Relaxed structures from a DFT study of the step O-H* + HfCp2Me2 → O-Hf(C5H5)2Me* + CH4 on α-cristobalite SiO2(101) with 4.9 single silanols per nm²

They can include metastable forms, forms that only their symmetry keeps from distorting, and reference structures, such as a clean host or a free molecule. Many lattices were held, and may come from another functional. Learned potentials proposed many of the starting structures, and made any amorphous part.

A slab (11 C, 28 H, 1 Hf, 64 O and 32 Si atoms), relaxed in r2SCAN+rVV10 with the first 40 atoms held:
136
Lattice="12.8567 0 0 -2.0524 12.6918 0 0 0 23" pbc="T T F"
H 7.08 2.814 4.75
H 3.353 5.987 4.75
H -0.375 9.16 4.75
H 8.755 12.333 4.75
H 1.73 0.184 5.224
H 10.859 3.357 5.224
H 7.132 6.53 5.224
H 3.405 9.703 5.224
O 5.86 1.102 6.082
Si 6.589 2.542 6.105
O 2.133 4.275 6.082
Si 2.862 5.715 6.105
O 11.262 7.448 6.082
Si -0.866 8.888 6.105
O 7.535 10.621 6.082
Si 8.264 12.061 6.105
O 9.266 0.518 6.524
O 5.539 3.691 6.524
O 1.812 6.864 6.524
O 10.942 10.037 6.524
Si 2.254 0.294 6.593
O 0 2.816 6.648
Si 11.383 3.467 6.593
O 9.129 5.989 6.648
Si 7.656 6.64 6.593
O 5.402 9.162 6.648
Si 3.929 9.813 6.593
O 1.675 12.335 6.648
O 2.383 1.84 7.04
O 11.512 5.013 7.04
O 7.785 8.186 7.04
O 4.058 11.358 7.04
Si 5.232 0.017 7.095
Si 1.505 3.19 7.095
Si 10.634 6.363 7.095
Si 6.907 9.536 7.095
O 7.806 2.577 7.164
O 4.078 5.75 7.164
O 0.351 8.923 7.164
O 9.48 12.096 7.164
Si 9.105 1.718 7.604
O 10.409 2.674 7.618
Si 5.382 4.895 7.597
O 6.68 5.854 7.615
Si 1.651 8.063 7.601
O 2.953 9.022 7.616
Si 10.78 11.236 7.602
O -0.775 12.194 7.617
O 5.229 0.663 8.577
O 1.5 3.83 8.58
O 10.657 7.018 8.565
O 6.935 10.19 8.57
O 8.907 1.142 9.102
O 5.217 4.313 9.092
O 1.474 7.455 9.088
O 10.591 10.637 9.092
Si 4.573 0.452 10.037
O 0.071 2.188 10.043
Si 0.856 3.608 10.044
O 9.219 5.348 9.99
Si 9.99 6.774 10.007
O 5.463 8.549 9.984
Si 6.263 9.957 10.011
O 1.731 11.729 10.032
O 8.958 7.973 10.336
O 5.253 11.17 10.348
O 3.575 1.667 10.396
O -0.155 4.821 10.402
Si 9.401 1.352 10.632
Si 5.7 4.555 10.617
Si 1.963 7.7 10.613
Si 11.077 10.851 10.624
O 10.863 0.713 10.86
O 7.162 3.931 10.902
O 3.431 7.082 10.884
O 2.095 9.276 10.92
O -0.312 10.231 10.873
O 9.537 2.919 10.998
O 5.834 6.127 10.968
O -1.658 12.422 10.972
O 5.758 0.468 11.142
Si 12.406 1.098 11.129
Si 8.716 4.301 11.129
O 11.153 6.818 11.126
Si 4.974 7.485 11.111
O 7.422 9.967 11.142
Si 1.233 10.628 11.118
O 2.029 3.635 11.155
Si 3.365 2.798 11.547
Si -0.379 5.976 11.523
Si 8.741 9.094 11.488
Si 5.019 12.29 11.495
O 8.346 0.591 11.599
O 4.632 3.814 11.569
O 0.911 6.953 11.59
O 10.02 10.079 11.582
O -0.272 1.687 12.635
O 8.956 4.973 12.595
O 5.202 8.142 12.589
O 1.44 11.199 12.623
H 0.642 1.833 12.913
H 9.866 4.935 12.928
H 6.118 8.121 12.905
O 8.381 8.368 12.904
H 2.354 11.39 12.874
O 4.667 11.568 12.917
O 3.138 2.154 12.992
O -0.764 5.367 12.975
H 8.783 7.509 13.075
H 5.016 10.68 13.057
H -0.089 4.944 13.527
H 6 2.878 13.68
H 4.492 5.087 13.814
H -0.299 12.5 13.88
H 1.812 4.788 14.218
H 0.603 3.468 14.372
C 5.495 3.248 14.562
C 4.699 4.411 14.631
C 1.466 3.954 14.845
C 1.967 0.213 14.858
Hf 3.147 2.442 14.96
H 1.978 12.137 15.226
H 0.146 1.377 15.362
C 3.188 0.036 15.558
C 1.138 1.044 15.632
C 5.464 2.619 15.829
H 1.121 4.371 15.796
C 4.19 4.518 15.948
H 5.975 1.704 16.094
H 3.542 5.301 16.313
C 4.664 3.417 16.691
C 3.084 0.724 16.793
C 1.832 1.372 16.828
H 3.845 0.767 17.558
H 1.46 2.002 17.625
H 4.45 3.214 17.731

A slab (11 C, 28 H, 1 Hf, 64 O and 32 Si atoms), relaxed in rev-vdW-DF2 with the first 40 atoms held:
136
Lattice="12.8567 0 0 -2.0524 12.6918 0 0 0 23" pbc="T T F"
H 7.08 2.814 4.75
H 3.353 5.987 4.75
H -0.375 9.16 4.75
H 8.755 12.333 4.75
H 1.73 0.184 5.224
H 10.859 3.357 5.224
H 7.132 6.53 5.224
H 3.405 9.703 5.224
O 5.86 1.102 6.082
Si 6.589 2.542 6.105
O 2.133 4.275 6.082
Si 2.862 5.715 6.105
O 11.262 7.448 6.082
Si -0.866 8.888 6.105
O 7.535 10.621 6.082
Si 8.264 12.061 6.105
O 9.266 0.518 6.524
O 5.539 3.691 6.524
O 1.812 6.864 6.524
O 10.942 10.037 6.524
Si 2.254 0.294 6.593
O 0 2.816 6.648
Si 11.383 3.467 6.593
O 9.129 5.989 6.648
Si 7.656 6.64 6.593
O 5.402 9.162 6.648
Si 3.929 9.813 6.593
O 1.675 12.335 6.648
O 2.383 1.84 7.04
O 11.512 5.013 7.04
O 7.785 8.186 7.04
O 4.058 11.358 7.04
Si 5.232 0.017 7.095
Si 1.505 3.19 7.095
Si 10.634 6.363 7.095
Si 6.907 9.536 7.095
O 7.806 2.577 7.164
O 4.078 5.75 7.164
O 0.351 8.923 7.164
O 9.48 12.096 7.164
Si 9.106 1.714 7.626
O 10.418 2.675 7.649
Si 5.383 4.89 7.618
O 6.69 5.855 7.647
Si 1.653 8.058 7.622
O 2.962 9.023 7.647
Si 10.781 11.231 7.624
O -0.766 12.195 7.648
O 5.227 0.675 8.589
O 1.502 3.841 8.591
O 10.659 7.027 8.577
O 6.939 10.2 8.581
O 8.893 1.127 9.132
O 5.206 4.295 9.121
O 1.463 7.435 9.115
O 10.578 10.62 9.121
O 9.223 5.33 10.011
Si 9.982 6.775 10.025
O 5.467 8.532 10.002
Si 6.256 9.96 10.029
Si 4.562 0.455 10.057
O 0.074 2.17 10.053
Si 0.845 3.61 10.061
O 1.735 11.71 10.051
O 8.925 7.973 10.348
O 3.537 1.663 10.42
O -0.192 4.819 10.417
O 5.22 11.17 10.359
Si 1.977 7.672 10.647
Si 9.412 1.326 10.67
Si 5.712 4.53 10.654
Si 11.089 10.825 10.66
O 10.877 0.655 10.882
O 7.175 3.873 10.932
O 3.447 7.021 10.909
O -0.297 10.171 10.896
O 9.584 2.899 11.05
O 5.884 6.109 11.013
O 2.146 9.256 10.961
O -1.609 12.403 11.016
Si 4.992 7.464 11.148
O 5.75 0.5 11.179
Si 12.422 1.077 11.161
O 2.013 3.663 11.195
Si 8.732 4.28 11.17
O 11.143 6.847 11.164
O 7.412 9.995 11.181
Si 1.25 10.603 11.156
Si 8.724 9.088 11.526
Si 5.001 12.285 11.533
Si 3.345 2.795 11.591
O 4.635 3.801 11.625
Si -0.395 5.973 11.562
O 0.92 6.935 11.646
O 10.026 10.062 11.64
O 8.352 0.57 11.658
O 8.959 4.969 12.646
O 5.206 8.136 12.637
O -0.269 1.684 12.674
O 1.445 11.181 12.673
O 8.337 8.344 12.943
H 2.373 11.354 12.932
H 0.656 1.829 12.955
O 3.096 2.146 13.046
H 9.879 4.932 12.985
O -0.803 5.355 13.021
H 6.135 8.118 12.954
O 4.618 11.544 12.955
H 8.726 7.464 13.1
H 4.97 10.645 13.089
H -0.122 4.93 13.583
H 6.001 2.846 13.718
H 4.499 5.078 13.872
H -0.318 12.467 13.973
H 1.815 4.802 14.302
H 0.589 3.481 14.482
C 5.499 3.218 14.61
C 4.708 4.391 14.69
C 1.471 3.966 14.94
C 1.948 0.198 14.953
Hf 3.143 2.427 15.026
H 1.962 12.111 15.345
H 0.118 1.382 15.433
C 3.168 0.025 15.665
C 1.116 1.05 15.714
C 5.473 2.582 15.88
H 1.146 4.389 15.905
C 4.209 4.496 16.017
H 5.987 1.658 16.14
H 3.568 5.291 16.394
C 4.684 3.386 16.755
C 3.062 0.736 16.893
C 1.809 1.393 16.912
H 3.823 0.781 17.67
H 1.433 2.041 17.704
H 4.48 3.183 17.805

A slab (11 C, 28 H, 1 Hf, 64 O and 32 Si atoms), relaxed in PBEsol with the first 40 atoms held:
136
Lattice="12.8567 0 0 -2.0524 12.6918 0 0 0 23" pbc="T T F"
H 7.08 2.814 4.75
H 3.353 5.987 4.75
H -0.375 9.16 4.75
H 8.755 12.333 4.75
H 1.73 0.184 5.224
H 10.859 3.357 5.224
H 7.132 6.53 5.224
H 3.405 9.703 5.224
O 5.86 1.102 6.082
Si 6.589 2.542 6.105
O 2.133 4.275 6.082
Si 2.862 5.715 6.105
O 11.262 7.448 6.082
Si -0.866 8.888 6.105
O 7.535 10.621 6.082
Si 8.264 12.061 6.105
O 9.266 0.518 6.524
O 5.539 3.691 6.524
O 1.812 6.864 6.524
O 10.942 10.037 6.524
Si 2.254 0.294 6.593
O 0 2.816 6.648
Si 11.383 3.467 6.593
O 9.129 5.989 6.648
Si 7.656 6.64 6.593
O 5.402 9.162 6.648
Si 3.929 9.813 6.593
O 1.675 12.335 6.648
O 2.383 1.84 7.04
O 11.512 5.013 7.04
O 7.785 8.186 7.04
O 4.058 11.358 7.04
Si 5.232 0.017 7.095
Si 1.505 3.19 7.095
Si 10.634 6.363 7.095
Si 6.907 9.536 7.095
O 7.806 2.577 7.164
O 4.078 5.75 7.164
O 0.351 8.923 7.164
O 9.48 12.096 7.164
Si 9.107 1.717 7.622
O 10.416 2.674 7.637
Si 5.384 4.893 7.616
O 6.688 5.854 7.635
Si 1.654 8.061 7.616
O 2.958 9.024 7.635
Si 10.782 11.233 7.619
O -0.769 12.196 7.636
O 5.206 0.661 8.594
O 1.494 3.827 8.593
O 10.662 7.024 8.571
O 6.952 10.192 8.576
O 8.901 1.16 9.137
O 5.222 4.332 9.133
O 1.48 7.449 9.113
O 10.594 10.632 9.119
O 9.231 5.325 9.997
Si 9.984 6.769 10.013
O 5.439 8.546 9.972
Si 6.254 9.954 10.012
Si 4.557 0.454 10.07
O 0.066 2.181 10.076
Si 0.849 3.609 10.066
O 1.688 11.738 10.069
O 8.924 7.961 10.326
O 5.237 11.177 10.321
O -0.177 4.823 10.422
O 3.57 1.679 10.465
Si 9.382 1.353 10.685
Si 5.696 4.581 10.673
Si 1.953 7.704 10.652
Si 11.057 10.839 10.669
O 10.849 0.709 10.922
O 7.161 3.958 10.986
O 5.837 6.156 11.04
O 3.424 7.089 10.965
O 2.093 9.285 10.955
O -0.33 10.216 10.957
O -1.671 12.412 11.027
O 9.522 2.917 11.094
O 11.144 6.852 11.143
O 5.749 0.463 11.178
Si 12.398 1.101 11.183
O 2.023 3.667 11.185
Si 8.726 4.326 11.19
Si 4.972 7.523 11.156
O 7.399 9.969 11.167
Si 1.221 10.636 11.179
Si 8.709 9.064 11.506
Si 5.003 12.256 11.517
Si 3.351 2.82 11.615
O 4.629 3.837 11.64
Si -0.403 5.979 11.553
O 0.901 6.95 11.639
O 9.994 10.052 11.625
O 8.331 0.565 11.652
O 9.008 5.058 12.632
O 5.239 8.244 12.61
O -0.258 1.697 12.691
O 1.47 11.199 12.69
H 0.676 1.844 12.944
H 9.952 5.047 12.92
H 6.185 8.221 12.889
O 8.316 8.298 12.905
H 2.414 11.345 12.917
O 4.636 11.469 12.911
O -0.843 5.375 13.004
H 8.65 7.383 13.003
H 4.927 10.535 12.964
O 3.078 2.216 13.083
H -0.192 4.908 13.579
H 5.891 3.041 13.925
H 4.27 5.183 13.875
H -0.107 12.436 13.985
H 1.592 4.789 14.237
H 0.408 3.413 14.397
C 4.456 4.546 14.741
C 5.311 3.42 14.768
C 1.248 3.953 14.876
C 2.019 0.219 14.964
Hf 2.998 2.526 15.054
H 0.057 1.248 15.216
C 1.048 1.015 15.606
H 2.046 12.335 15.575
C 3.174 0.182 15.792
H 0.869 4.38 15.82
C 3.859 4.677 16.02
C 5.231 2.839 16.058
H 3.149 5.448 16.318
H 5.774 1.955 16.396
C 1.588 1.458 16.847
C 4.34 3.629 16.838
C 2.888 0.919 16.972
H 1.081 2.097 17.572
H 3.564 1.061 17.815
H 4.071 3.456 17.881
